Calculated properties

PtPdSi (space group P-62m) | DFT-PBE | unit-cell parameter a: 6.461 Å | cell length c: 3.662 Å | crystal density: 12.40 g cm⁻³ | mean nearest-neighbour (NN) spacing: 2.458 Å | minimum first-shell distance around Pd: 2.543 Å | distance from palladium to the furthest atom in its first coordination sphere: 2.900 Å